Calculated properties

compound, symmetry, functional, remark, "E_mix (ref. PbSnSe2 and PbSnTe2, both P21/m) [meV per atom]"
Pb2Sn2TeSe3, Cm, HSE06 hybrid DFT, doubtful: it includes the strain energy of another functional's geometry, 23.16